Computed values

[r²SCAN+rVV10] a-Se (remark: a learned potential made the glass; this method failed its lab check; its conductivities tend to be low): Allen–Feldman thermal conductivity κAF at T = 100 K = 0.123 W/mK, Allen–Feldman thermal conductivity κAF at T = 150 K = 0.128 W/mK, Allen–Feldman thermal conductivity κAF at T = 200 K = 0.130 W/mK, Allen–Feldman thermal conductivity κAF at T = 250 K = 0.132 W/mK, Allen–Feldman thermal conductivity κAF at T = 400 K = 0.133 W/mK, Allen–Feldman thermal conductivity κAF at T = 500 K = 0.133 W/mK
[r²SCAN+rVV10] a-Te50S30Si20 (remark: a learned potential made the glass; this method failed its lab check; its conductivities tend to be low): Allen–Feldman thermal conductivity κAF at T = 600 K = 0.130 W/mK
[r²SCAN+rVV10] a-Al2O3–HfO2 (90.5 mol% Al2O3, 9.5 mol% HfO2) (remark: a learned potential made the glass; this method failed its lab check; its conductivities tend to be low): Allen–Feldman thermal conductivity κAF at T = 600 K = 1.83 W/mK
[r²SCAN+rVV10] a-Ga17Te77Se6 (at.%) (remark: a learned potential made the glass; this method failed its lab check; its conductivities tend to be low): Allen–Feldman thermal conductivity κAF at T = 600 K = 0.132 W/mK
[r²SCAN+rVV10] amorphous Al54Hf25La21 oxide (remark: a learned potential made the glass; this method failed its lab check; its conductivities tend to be low): Allen–Feldman thermal conductivity κAF at T = 100 K = 0.373 W/mK, Allen–Feldman thermal conductivity κAF at T = 150 K = 0.547 W/mK, Allen–Feldman thermal conductivity κAF at T = 200 K = 0.682 W/mK, Allen–Feldman thermal conductivity κAF at T = 250 K = 0.781 W/mK, Allen–Feldman thermal conductivity κAF at T = 400 K = 0.948 W/mK, Allen–Feldman thermal conductivity κAF at T = 500 K = 1.00 W/mK
[r²SCAN+rVV10] a-In2O3–WO3–MgO (55 mol% In2O3, 24.8 mol% WO3, 20.2 mol% MgO) (remark: a learned potential made the glass; this method failed its lab check; its conductivities tend to be low): Allen–Feldman thermal conductivity κAF at T = 600 K = 0.816 W/mK
[r²SCAN+rVV10] a-Al2O3–Y2O3 (63 mol% Al2O3, 37 mol% Y2O3) (remark: a learned potential made the glass; this method failed its lab check; its conductivities tend to be low): Allen–Feldman thermal conductivity κAF at T = 600 K = 1.24 W/mK
[r²SCAN+rVV10] a-Ge5Te75Se20 (at.%) (remark: a learned potential made the glass; this method failed its lab check; its conductivities tend to be low): Allen–Feldman thermal conductivity κAF at T = 600 K = 0.137 W/mK
[r²SCAN+rVV10] a-ZnO–Ga2O3–SiO2 (64.2 mol% ZnO, 23.5 mol% Ga2O3, 12.3 mol% SiO2) (remark: a learned potential made the glass; this method failed its lab check; its conductivities tend to be low): Allen–Feldman thermal conductivity κAF at T = 600 K = 0.834 W/mK
[r²SCAN+rVV10] a-In12Si20Te68 (at.%) (remark: a learned potential made the glass; this method failed its lab check; its conductivities tend to be low): Allen–Feldman thermal conductivity κAF at T = 100 K = 0.107 W/mK, Allen–Feldman thermal conductivity κAF at T = 150 K = 0.111 W/mK, Allen–Feldman thermal conductivity κAF at T = 200 K = 0.113 W/mK, Allen–Feldman thermal conductivity κAF at T = 250 K = 0.114 W/mK, Allen–Feldman thermal conductivity κAF at T = 400 K = 0.115 W/mK, Allen–Feldman thermal conductivity κAF at T = 500 K = 0.115 W/mK
[r²SCAN+rVV10] a-Sb11Te69Se11S9 (at.%) (remark: a learned potential made the glass; this method failed its lab check; its conductivities tend to be low): Allen–Feldman thermal conductivity κAF at T = 100 K = 0.138 W/mK, Allen–Feldman thermal conductivity κAF at T = 150 K = 0.143 W/mK, Allen–Feldman thermal conductivity κAF at T = 200 K = 0.145 W/mK, Allen–Feldman thermal conductivity κAF at T = 250 K = 0.146 W/mK, Allen–Feldman thermal conductivity κAF at T = 400 K = 0.147 W/mK, Allen–Feldman thermal conductivity κAF at T = 500 K = 0.147 W/mK
[r²SCAN+rVV10] amorphous Zn78W15In7 oxide (remark: a learned potential made the glass; this method failed its lab check; its conductivities tend to be low): Allen–Feldman thermal conductivity κAF at T = 100 K = 0.427 W/mK, Allen–Feldman thermal conductivity κAF at T = 150 K = 0.543 W/mK, Allen–Feldman thermal conductivity κAF at T = 200 K = 0.620 W/mK, Allen–Feldman thermal conductivity κAF at T = 250 K = 0.673 W/mK, Allen–Feldman thermal conductivity κAF at T = 400 K = 0.753 W/mK, Allen–Feldman thermal conductivity κAF at T = 500 K = 0.777 W/mK